First-principles data

compound & symmetry & case & functional & result & measured \\
\hline
MnAlSn & I4mm & - & BEEF-vdW & lowest optical-branch frequency at the BZ center (negative for an imaginary mode) 165.5 1/cm & - \\
Cs₂BaMnBr₆ & P3̄m1 & in the unit cell of Cs₂SrMnBr₆ & PET-OMat-S (machine-learned potential) & lowest optical-branch frequency at the BZ center (negative for an imaginary mode) -39.17 1/cm & - \\
IrRh₂Al₄ & Cmmm & - & DFT (PBEsol) & lowest optical-branch frequency at the BZ center (negative for an imaginary mode) 116.2 1/cm; electron-phonon coupling parameter 0.343; electron mean free path at 300 K 13.21 nm & - \\
ordered Si₀.₁Ge₀.₉ & I4̄m2 & uniaxial [110] strain of +1.6%, laterally clamped & PET-OMAD-S (machine-learned potential) & lowest optical-branch frequency at the BZ center (negative for an imaginary mode) 60.17 1/cm & - \\
MgTlAsCl₆ & P312 & in the unit cell of MgTlSbCl₆ & hybrid DFT (HSE06) & lowest optical-branch frequency at the BZ center (negative for an imaginary mode) -37.42 1/cm & - \\
VIr₂Zn & P4/mmm & at 2 gigapascals & DFT (r2SCAN) & lowest optical-branch frequency at the BZ center (negative for an imaginary mode) 87.62 1/cm & - \\
CaAg₂SiS₃Se & P1 & - & DFT (PBEsol) & lowest optical-branch frequency at the BZ center (negative for an imaginary mode) 40.81 1/cm & - \\
CuAu-ordered CuInS2 & P-4m2 & - & PET-OMAD-S (machine-learned potential) & lowest optical-branch frequency at the BZ center (negative for an imaginary mode) 59.94 1/cm; mean κ_lat (T = 300 K) 8.825 W m⁻¹ K⁻¹; lattice thermal conductivity perpendicular to the c axis at 300 K 9.815 W m⁻¹ K⁻¹; lattice thermal conductivity κL along c at 300 K 6.844 W m⁻¹ K⁻¹; directionally averaged lattice thermal conductivity at 300 K without isotope scattering 8.879 W m⁻¹ K⁻¹ & CuInS2 (chalcopyrite, I-42d): thermal conductivity 0.037 W/(cm K) \\